- amorphous InGaZnO4 with 6.9 OH per nm², reaction O-H* + O-Zr(C5H5)(NMe2)2* → (O)2Zr(C5H5)(NMe2)* + HNMe2 (later ligand exchange; following O-H* + ZrCp(NMe2)3 → O-Zr(C5H5)(NMe2)2* + HNMe2; the grafted Zr is bonded to two O of the surface), 1.16 nm² cell: r2SCAN+rVV10 (remark: one patch of a glass that a learned potential made) d(H–N) at the TS (bond formed) 1.35 Å, d(Zr–O) at the TS (bond formed) 2.09 Å, R(O-H) in the transition-state geometry, bond broken 1.17 Å, R(Ga-N) in the transition-state geometry, bond broken 1.92 Å, R(Zr-N) in the transition-state geometry, bond broken 3.75 Å, lower bound on ν‡ (imaginary mode, absolute value) 769 cm-1
- β-Si3N4(0001) with 6.0 NH2 and 6.0 NH per nm², reaction N-H* + SiH2(NHtBu)2 → N-SiH2(NHtBu)* + tBuNH2 (first ligand exchange), 1.50 nm² cell: r2SCAN+rVV10 d(H–N) at the TS (bond formed) 1.36 Å, d(Si–N) at the TS (bond formed) 1.89 Å, R(N-H) in the transition-state geometry, bond broken 1.23 Å, R(Si-N) in the transition-state geometry, bond broken 2.01 Å, lower bound on ν‡ (imaginary mode, absolute value) 1069 cm-1
- bare TiN(100) surface, reaction AlHMe2 → C2H6Al* + H* (by C-H scission, with the H going to the surface's N; AlHMe2 = hydridodimethylaluminium), 1.16 nm² periodic slab model: r2SCAN+rVV10 d$_{TS}$(H–N) of the bond formed in the reaction 1.22 Å, C–H separation at the saddle point for the bond that breaks 1.59 Å, lower limit on the imaginary-mode wavenumber at the TS 1041 cm-1
- α-quartz SiO2(0001) with 9.7 geminal silanols per nm², reaction O-H* + SiMe3(NMe2) → O-SiMe3* + HNMe2 (first ligand exchange), 1.44 nm² cell: r2SCAN+rVV10 d(H–N) at the TS (bond formed) 1.02 Å, d(Si–O) at the TS (bond formed) 1.97 Å, R(O-H) in the transition-state geometry, bond broken 2.11 Å, R(Si-N) in the transition-state geometry, bond broken 1.99 Å, lower bound on ν‡ (imaginary mode, absolute value) 47 cm-1
- Si(100)-(2×1), with one NH2 and one H on each dimer, and every NH2 on the same side of the row, reaction Si-H* + SiMe3(NMe2) → Si-SiMe3* + HNMe2 (SiMe3(NMe2) = (dimethylamino)trimethylsilane), 1.18 nm² cell: r2SCAN+rVV10 (remark: the saddle covers only part of the step) d$_{TS}$(H–N) of the bond formed in the reaction 1.03 Å, Si-Si separation at the saddle point (bond formed in the reaction) 2.69 Å, Si–H separation at the saddle point for the bond that breaks 2.66 Å, lower limit on the imaginary-mode wavenumber at the TS 49 cm-1
- hydroxylated monoclinic ZrO2(-111), with 4.5 bridging OH per nm², reaction O-Hf(NMe2)3* + H2O → O-Hf(NMe2)2(OH)* + HNMe2 (co-reactant's ligand exchange; following O-H* + Hf(NMe2)4 → O-Hf(NMe2)3* + HNMe2; the grafted Hf is bonded to two O of the surface), 1.33 nm² cell: r2SCAN+rVV10 d(H–N) at the TS (bond formed) 1.42 Å, d(Hf–O) at the TS (bond formed) 2.33 Å, R(O-H) in the transition-state geometry, bond broken 1.11 Å, R(Hf-N) in the transition-state geometry, bond broken 2.26 Å, lower bound on ν‡ (imaginary mode, absolute value) 387 cm-1
- hydroxylated α-Al$_{2}$O$_{3}$(0001) with 15.3 bridging OH/nm², reaction O-H* + Hf(NEtMe)4 → O-Hf(NEtMe)3* + HNEtMe (first ligand exchange), 1.37 nm² simulation cell: r2SCAN+rVV10 d(H–N) at the TS (bond formed) 1.20 Å, d(Hf–O) at the TS (bond formed) 2.17 Å, R(O-H) in the transition-state geometry, bond broken 1.31 Å, R(Hf-N) in the transition-state geometry, bond broken 2.26 Å, lower bound on ν‡ (imaginary mode, absolute value) 221 cm-1
- amorphous HfO$_{2}$ with 6.7 OH/nm², reaction O-H* + Hf(NMe2)4 → O-Hf(NMe2)3* + HNMe2 (first ligand exchange), 1.19 nm² simulation cell: r2SCAN+rVV10 (remark: one patch of a glass that a learned potential made) d(H–N) at the TS (bond formed) 1.39 Å, d(Hf–O) at the TS (bond formed) 3.36 Å, R(O-H) in the transition-state geometry, bond broken 1.15 Å, R(Hf-N) in the transition-state geometry, bond broken 2.16 Å, lower bound on ν‡ (imaginary mode, absolute value) 433 cm-1